Relaxed structures from a DFT study of an ordered alloy with Te on 1 of 8 P sites in InP (F-43m); neutral In8P7Te cell of symmetry F-43m, in tension along [111]

They can include metastable forms, forms that only their symmetry keeps from distorting, and reference structures, such as a clean host or a free molecule. Many lattices were held, and may come from another functional.

The crystal with its guest (In8P7Te), relaxed in r2SCAN with the lattice free:
{"group": "Imm2", "cell": {"a": 8.513, "b": 8.513, "c": 12.039}, "sites": [["In", "4c", 0.2241, 0.5, 0.2418], ["In", "4c", 0.2481, 0, 0.2556], ["In", "4d", 0, 0.2481, 0.5038], ["In", "4d", 0, 0.2757, 0.0175], ["P", "2a", 0, 0, 0.3797], ["P", "2b", 0, 0.5, 0.3827], ["P", "2b", 0, 0.5, 0.8767], ["P", "8e", 0.2471, 0.253, 0.6297], ["Te", "2a", 0, 0, 0.8796]]}

The crystal with its guest (In8P7Te), relaxed in r2SCAN with its tensile strain held at 1% and its other strains free:
{"group": "R3m", "cell": {"a": 8.486, "c": 21.061}, "sites": [["In", "3a", 0, 0, 0.0125], ["In", "3a", 0, 0, 0.4985], ["In", "9b", 0.0027, 0.5014, 0.9999], ["In", "9b", 0.1837, 0.3674, 0.8287], ["P", "3a", 0, 0, 0.3753], ["P", "9b", 0.0041, 0.502, 0.3745], ["P", "9b", 0.1687, 0.3373, 0.2096], ["Te", "3a", 0, 0, 0.8757]]}

The crystal with its guest (In8P7Te), relaxed in r2SCAN with its tensile strain held at 2.5% and its other strains free:
{"group": "R3m", "cell": {"a": 8.451, "c": 21.374}, "sites": [["In", "3a", 0, 0, 0.5022], ["In", "3a", 0, 0, 0.9879], ["In", "9b", 0.0335, 0.5167, 0.505], ["In", "9b", 0.1681, 0.3362, 0.3341], ["P", "3a", 0, 0, 0.6244], ["P", "9b", 0.004, 0.502, 0.1235], ["P", "9b", 0.1689, 0.3377, 0.9582], ["Te", "3a", 0, 0, 0.1235]]}

The crystal with its guest (In8P7Te), relaxed in r2SCAN with its tensile strain held at 5% and its other strains free:
{"group": "R3m", "cell": {"a": 8.399, "c": 21.895}, "sites": [["In", "3a", 0, 0, 0.5031], ["In", "3a", 0, 0, 0.9882], ["In", "9b", 0.0319, 0.5159, 0.5055], ["In", "9b", 0.1682, 0.3365, 0.3349], ["P", "3a", 0, 0, 0.624], ["P", "9b", 0.0038, 0.5019, 0.1233], ["P", "9b", 0.1692, 0.3385, 0.9572], ["Te", "3a", 0, 0, 0.1219]]}

The crystal with its guest (In8P7Te), relaxed in r2SCAN with its tensile strain held at 7.5% and its other strains free:
{"group": "R3m", "cell": {"a": 8.355, "c": 22.416}, "sites": [["In", "3a", 0, 0, 0.5039], ["In", "3a", 0, 0, 0.9877], ["In", "9b", 0.0296, 0.5148, 0.5059], ["In", "9b", 0.1684, 0.3368, 0.3355], ["P", "3a", 0, 0, 0.6238], ["P", "9b", 0.0035, 0.5017, 0.1236], ["P", "9b", 0.1697, 0.3394, 0.9565], ["Te", "3a", 0, 0, 0.1202]]}

The crystal with its guest (In8P7Te), relaxed in r2SCAN with its tensile strain held at 10% and its other strains free:
{"group": "R3m", "cell": {"a": 8.32, "c": 22.938}, "sites": [["In", "3a", 0, 0, 0.013], ["In", "3a", 0, 0, 0.4956], ["In", "9b", 0.0038, 0.5019, 0.9975], ["In", "9b", 0.1806, 0.3612, 0.8271], ["P", "3a", 0, 0, 0.3762], ["P", "9b", 0.007, 0.5035, 0.3774], ["P", "9b", 0.1683, 0.3367, 0.2094], ["Te", "3a", 0, 0, 0.8809]]}

The crystal with its guest (In8P7Te), relaxed in r2SCAN with its tensile strain held at 12.5% and its other strains free:
{"group": "R3m", "cell": {"a": 8.291, "c": 23.459}, "sites": [["In", "3a", 0, 0, 0.0139], ["In", "3a", 0, 0, 0.4953], ["In", "9b", 0.0041, 0.5021, 0.9976], ["In", "9b", 0.1798, 0.3595, 0.8269], ["P", "3a", 0, 0, 0.3761], ["P", "9b", 0.0079, 0.5039, 0.3777], ["P", "9b", 0.1682, 0.3364, 0.2087], ["Te", "3a", 0, 0, 0.8818]]}

The crystal with its guest (In8P7Te), relaxed in r2SCAN with its tensile strain held at 15% and its other strains free:
{"group": "R3m", "cell": {"a": 8.274, "c": 23.98}, "sites": [["In", "3a", 0, 0, 0.5047], ["In", "3a", 0, 0, 0.9853], ["In", "9b", 0.0251, 0.5126, 0.5065], ["In", "9b", 0.1686, 0.3373, 0.335], ["P", "3a", 0, 0, 0.624], ["P", "9b", 0.0028, 0.5014, 0.1257], ["P", "9b", 0.1708, 0.3416, 0.9553], ["Te", "3a", 0, 0, 0.1183]]}

The crystal with its guest (In8P7Te), relaxed in r2SCAN with its tensile strain held at 17.5% and its other strains free:
{"group": "R3m", "cell": {"a": 8.266, "c": 24.502}, "sites": [["In", "3a", 0, 0, 0.0163], ["In", "3a", 0, 0, 0.4949], ["In", "9b", 0.0035, 0.5017, 0.0001], ["In", "9b", 0.1788, 0.3575, 0.8265], ["P", "3a", 0, 0, 0.376], ["P", "9b", 0.0083, 0.5041, 0.3785], ["P", "9b", 0.1681, 0.3361, 0.2055], ["Te", "3a", 0, 0, 0.8809]]}

The crystal with its guest (In8P7Te), relaxed in r2SCAN with its tensile strain held at 20% and its other strains free:
{"group": "R3m", "cell": {"a": 8.282, "c": 25.023}, "sites": [["In", "3a", 0, 0, 0.5072], ["In", "3a", 0, 0, 0.98], ["In", "9b", 0.0235, 0.5118, 0.5079], ["In", "9b", 0.1682, 0.3364, 0.3293], ["P", "3a", 0, 0, 0.6227], ["P", "9b", 0.0034, 0.5017, 0.1321], ["P", "9b", 0.1706, 0.3413, 0.9534], ["Te", "3a", 0, 0, 0.122]]}

The crystal with its guest (In8P7Te), relaxed in r2SCAN with its tensile strain held at 18.75% and its other strains free:
{"group": "R3m", "cell": {"a": 8.27, "c": 24.762}, "sites": [["In", "3a", 0, 0, 0.0176], ["In", "3a", 0, 0, 0.4943], ["In", "9b", 0.0033, 0.5016, 0.0016], ["In", "9b", 0.1785, 0.3571, 0.8261], ["P", "3a", 0, 0, 0.3764], ["P", "9b", 0.0082, 0.5041, 0.3791], ["P", "9b", 0.1681, 0.3363, 0.2038], ["Te", "3a", 0, 0, 0.8799]]}

The crystal with its guest (In8P7Te), relaxed in r2SCAN with its tensile strain held at 16.73% and its other strains free:
{"group": "R3m", "cell": {"a": 8.266, "c": 24.341}, "sites": [["In", "3a", 0, 0, 0.5054], ["In", "3a", 0, 0, 0.9844], ["In", "9b", 0.0245, 0.5122, 0.5068], ["In", "9b", 0.1684, 0.3369, 0.3337], ["P", "3a", 0, 0, 0.6238], ["P", "9b", 0.0031, 0.5015, 0.1272], ["P", "9b", 0.1708, 0.3415, 0.9549], ["Te", "3a", 0, 0, 0.1186]]}

The crystal with its guest (In8P7Te), relaxed in PBEsol with the lattice free:
{"group": "F-43m", "cell": {"a": 11.974}, "sites": [["In", "16e", 0.124, 0.124, 0.876], ["In", "16e", 0.1379, 0.1379, 0.3621], ["P", "4a", 0, 0, 0], ["P", "24g", 0.0032, 0.25, 0.75], ["Te", "4b", 0, 0, 0.5]]}

The crystal with its guest (In8P7Te), relaxed in PBEsol with its tensile strain held at 1% and its other strains free:
{"group": "R3m", "cell": {"a": 8.44, "c": 20.947}, "sites": [["In", "3a", 0, 0, 0.0125], ["In", "3a", 0, 0, 0.4985], ["In", "9b", 0.0028, 0.5014, 0.9998], ["In", "9b", 0.1836, 0.3672, 0.8287], ["P", "3a", 0, 0, 0.3753], ["P", "9b", 0.0045, 0.5023, 0.3744], ["P", "9b", 0.1688, 0.3377, 0.2097], ["Te", "3a", 0, 0, 0.8757]]}

The crystal with its guest (In8P7Te), relaxed in PBEsol with its tensile strain held at 2.5% and its other strains free:
{"group": "R3m", "cell": {"a": 8.405, "c": 21.258}, "sites": [["In", "3a", 0, 0, 0.0121], ["In", "3a", 0, 0, 0.4978], ["In", "9b", 0.003, 0.5015, 0.9992], ["In", "9b", 0.1833, 0.3666, 0.8283], ["P", "3a", 0, 0, 0.3756], ["P", "9b", 0.0049, 0.5024, 0.3751], ["P", "9b", 0.1688, 0.3377, 0.21], ["Te", "3a", 0, 0, 0.8766]]}

The crystal with its guest (In8P7Te), relaxed in PBEsol with its tensile strain held at 5% and its other strains free:
{"group": "R3m", "cell": {"a": 8.351, "c": 21.777}, "sites": [["In", "3a", 0, 0, 0.0119], ["In", "3a", 0, 0, 0.4968], ["In", "9b", 0.0032, 0.5016, 0.9983], ["In", "9b", 0.1825, 0.3651, 0.8278], ["P", "3a", 0, 0, 0.376], ["P", "9b", 0.0058, 0.5029, 0.3761], ["P", "9b", 0.1688, 0.3375, 0.2101], ["Te", "3a", 0, 0, 0.8783]]}

The crystal with its guest (In8P7Te), relaxed in PBEsol with its tensile strain held at 7.5% and its other strains free:
{"group": "R3m", "cell": {"a": 8.305, "c": 22.295}, "sites": [["In", "3a", 0, 0, 0.0123], ["In", "3a", 0, 0, 0.496], ["In", "9b", 0.0036, 0.5018, 0.9976], ["In", "9b", 0.1815, 0.363, 0.8273], ["P", "3a", 0, 0, 0.3762], ["P", "9b", 0.0069, 0.5034, 0.3769], ["P", "9b", 0.1686, 0.3372, 0.21], ["Te", "3a", 0, 0, 0.88]]}

The crystal with its guest (In8P7Te), relaxed in PBEsol with its tensile strain held at 10% and its other strains free:
{"group": "R3m", "cell": {"a": 8.267, "c": 22.814}, "sites": [["In", "3a", 0, 0, 0.0129], ["In", "3a", 0, 0, 0.4955], ["In", "9b", 0.0039, 0.502, 0.9973], ["In", "9b", 0.1805, 0.361, 0.827], ["P", "3a", 0, 0, 0.3764], ["P", "9b", 0.0079, 0.5039, 0.3774], ["P", "9b", 0.1684, 0.3369, 0.2097], ["Te", "3a", 0, 0, 0.8813]]}

The crystal with its guest (In8P7Te), relaxed in PBEsol with its tensile strain held at 12.5% and its other strains free:
{"group": "R3m", "cell": {"a": 8.237, "c": 23.332}, "sites": [["In", "3a", 0, 0, 0.0136], ["In", "3a", 0, 0, 0.4952], ["In", "9b", 0.0042, 0.5021, 0.9972], ["In", "9b", 0.1796, 0.3592, 0.8268], ["P", "3a", 0, 0, 0.3764], ["P", "9b", 0.0087, 0.5043, 0.3778], ["P", "9b", 0.1683, 0.3366, 0.2091], ["Te", "3a", 0, 0, 0.8823]]}

The crystal with its guest (In8P7Te), relaxed in PBEsol with its tensile strain held at 15% and its other strains free:
{"group": "R3m", "cell": {"a": 8.215, "c": 23.851}, "sites": [["In", "3a", 0, 0, 0.5051], ["In", "3a", 0, 0, 0.9859], ["In", "9b", 0.0247, 0.5124, 0.5067], ["In", "9b", 0.1687, 0.3374, 0.3356], ["P", "3a", 0, 0, 0.6239], ["P", "9b", 0.0032, 0.5016, 0.125], ["P", "9b", 0.1712, 0.3424, 0.9552], ["Te", "3a", 0, 0, 0.1174]]}

The crystal with its guest (In8P7Te), relaxed in PBEsol with its tensile strain held at 20% and its other strains free:
{"group": "R3m", "cell": {"a": 8.22, "c": 24.888}, "sites": [["In", "3a", 0, 0, 0.5067], ["In", "3a", 0, 0, 0.9819], ["In", "9b", 0.0233, 0.5116, 0.5079], ["In", "9b", 0.1681, 0.3363, 0.3305], ["P", "3a", 0, 0, 0.6229], ["P", "9b", 0.0033, 0.5017, 0.1307], ["P", "9b", 0.1709, 0.3418, 0.9535], ["Te", "3a", 0, 0, 0.1206]]}

The crystal with its guest (In8P7Te), relaxed in PBEsol with its tensile strain held at 18.75% and its other strains free:
{"group": "R3m", "cell": {"a": 8.208, "c": 24.629}, "sites": [["In", "3a", 0, 0, 0.0166], ["In", "3a", 0, 0, 0.4939], ["In", "9b", 0.0035, 0.5017, 0.0009], ["In", "9b", 0.1783, 0.3566, 0.8257], ["P", "3a", 0, 0, 0.3769], ["P", "9b", 0.0088, 0.5044, 0.3792], ["P", "9b", 0.1682, 0.3365, 0.2047], ["Te", "3a", 0, 0, 0.881]]}

The crystal with its guest (In8P7Te), relaxed in PBEsol with its tensile strain held at 17.5% and its other strains free:
{"group": "R3m", "cell": {"a": 8.207, "c": 24.369}, "sites": [["In", "3a", 0, 0, 0.5059], ["In", "3a", 0, 0, 0.9846], ["In", "9b", 0.0237, 0.5119, 0.5071], ["In", "9b", 0.1684, 0.3367, 0.3338], ["P", "3a", 0, 0, 0.6236], ["P", "9b", 0.0034, 0.5017, 0.1272], ["P", "9b", 0.1711, 0.3423, 0.9545], ["Te", "3a", 0, 0, 0.1179]]}

The crystal with its guest (In8P7Te), relaxed in RPBE with the lattice free:
{"group": "F-43m", "cell": {"a": 12.302}, "sites": [["In", "16e", 0.1235, 0.1235, 0.3765], ["In", "16e", 0.1372, 0.1372, 0.8628], ["P", "4b", 0, 0, 0.5], ["P", "24g", 0.0024, 0.25, 0.25], ["Te", "4a", 0, 0, 0]]}

The crystal with its guest (In8P7Te), relaxed in RPBE with its tensile strain held at 1% and its other strains free:
{"group": "R3m", "cell": {"a": 8.672, "c": 21.522}, "sites": [["In", "3a", 0, 0, 0.0119], ["In", "3a", 0, 0, 0.4981], ["In", "9b", 0.0041, 0.5021, 0.0001], ["In", "9b", 0.1828, 0.3656, 0.829], ["P", "3a", 0, 0, 0.3754], ["P", "9b", 0.0034, 0.5017, 0.3747], ["P", "9b", 0.1683, 0.3366, 0.2093], ["Te", "3a", 0, 0, 0.8756]]}

The crystal with its guest (In8P7Te), relaxed in RPBE with its tensile strain held at 2.5% and its other strains free:
{"group": "R3m", "cell": {"a": 8.639, "c": 21.841}, "sites": [["In", "3a", 0, 0, 0.5024], ["In", "3a", 0, 0, 0.9883], ["In", "9b", 0.0317, 0.5159, 0.5047], ["In", "9b", 0.1688, 0.3376, 0.3338], ["P", "3a", 0, 0, 0.6244], ["P", "9b", 0.0033, 0.5016, 0.1238], ["P", "9b", 0.1685, 0.337, 0.9581], ["Te", "3a", 0, 0, 0.1234]]}

The crystal with its guest (In8P7Te), relaxed in RPBE with its tensile strain held at 5% and its other strains free:
{"group": "R3m", "cell": {"a": 8.589, "c": 22.374}, "sites": [["In", "3a", 0, 0, 0.0119], ["In", "3a", 0, 0, 0.4968], ["In", "9b", 0.0045, 0.5022, 0.9987], ["In", "9b", 0.1818, 0.3637, 0.8281], ["P", "3a", 0, 0, 0.376], ["P", "9b", 0.0045, 0.5023, 0.376], ["P", "9b", 0.1683, 0.3365, 0.2095], ["Te", "3a", 0, 0, 0.8781]]}

The crystal with its guest (In8P7Te), relaxed in RPBE with its tensile strain held at 7.5% and its other strains free:
{"group": "R3m", "cell": {"a": 8.546, "c": 22.907}, "sites": [["In", "3a", 0, 0, 0.0124], ["In", "3a", 0, 0, 0.4963], ["In", "9b", 0.0046, 0.5023, 0.9984], ["In", "9b", 0.1812, 0.3624, 0.8277], ["P", "3a", 0, 0, 0.3762], ["P", "9b", 0.0053, 0.5026, 0.3766], ["P", "9b", 0.1682, 0.3364, 0.2093], ["Te", "3a", 0, 0, 0.8792]]}

The crystal with its guest (In8P7Te), relaxed in RPBE with its tensile strain held at 10% and its other strains free:
{"group": "R3m", "cell": {"a": 8.514, "c": 23.439}, "sites": [["In", "3a", 0, 0, 0.0132], ["In", "3a", 0, 0, 0.4961], ["In", "9b", 0.0047, 0.5024, 0.9983], ["In", "9b", 0.1805, 0.361, 0.8275], ["P", "3a", 0, 0, 0.3761], ["P", "9b", 0.006, 0.503, 0.377], ["P", "9b", 0.1681, 0.3362, 0.2087], ["Te", "3a", 0, 0, 0.8802]]}

The crystal with its guest (In8P7Te), relaxed in RPBE with its tensile strain held at 12.5% and its other strains free:
{"group": "R3m", "cell": {"a": 8.491, "c": 23.972}, "sites": [["In", "3a", 0, 0, 0.0139], ["In", "3a", 0, 0, 0.496], ["In", "9b", 0.0046, 0.5023, 0.9987], ["In", "9b", 0.18, 0.3601, 0.8273], ["P", "3a", 0, 0, 0.376], ["P", "9b", 0.0064, 0.5032, 0.3773], ["P", "9b", 0.168, 0.336, 0.2079], ["Te", "3a", 0, 0, 0.8804]]}

The crystal with its guest (In8P7Te), relaxed in RPBE with its tensile strain held at 17.5% and its other strains free:
{"group": "R3m", "cell": {"a": 8.484, "c": 25.038}, "sites": [["In", "3a", 0, 0, 0.5056], ["In", "3a", 0, 0, 0.982], ["In", "9b", 0.0257, 0.5128, 0.5072], ["In", "9b", 0.1685, 0.3371, 0.3298], ["P", "3a", 0, 0, 0.6231], ["P", "9b", 0.0028, 0.5014, 0.1306], ["P", "9b", 0.1697, 0.3395, 0.9545], ["Te", "3a", 0, 0, 0.1229]]}

The crystal with its guest (In8P7Te), relaxed in RPBE with its tensile strain held at 16.25% and its other strains free:
{"group": "R3m", "cell": {"a": 8.478, "c": 24.771}, "sites": [["In", "3a", 0, 0, 0.0164], ["In", "3a", 0, 0, 0.4953], ["In", "9b", 0.004, 0.502, 0.0016], ["In", "9b", 0.1796, 0.3592, 0.8266], ["P", "3a", 0, 0, 0.3763], ["P", "9b", 0.0064, 0.5032, 0.3782], ["P", "9b", 0.168, 0.3359, 0.2047], ["Te", "3a", 0, 0, 0.8785]]}

The crystal with its guest (In8P7Te), relaxed in RPBE with its tensile strain held at 15% and its other strains free:
{"group": "R3m", "cell": {"a": 8.479, "c": 24.505}, "sites": [["In", "3a", 0, 0, 0.015], ["In", "3a", 0, 0, 0.4952], ["In", "9b", 0.0041, 0.502, 0.0006], ["In", "9b", 0.1799, 0.3598, 0.827], ["P", "3a", 0, 0, 0.3763], ["P", "9b", 0.0062, 0.5031, 0.3778], ["P", "9b", 0.1681, 0.3362, 0.206], ["Te", "3a", 0, 0, 0.8793]]}
